Simulation summary

A La atom occupying an Y lattice site (LaY) (site 1 of 3) in rhombohedral Y₃Sc₂In₂N₇ in R3m, no. 160 (1/9 substitution) was studied in BLYP (remark: doubtful: it includes the strain energy of another functional's geometry), where its energy of substitution equals 1.4 eV.